Computed values

Task: estimate the HSEsol result for Mg2STe (P3m1) (-1% biaxial strain in the (0001) plane).
Answer: theoretical smallest direct gap 2.270 eV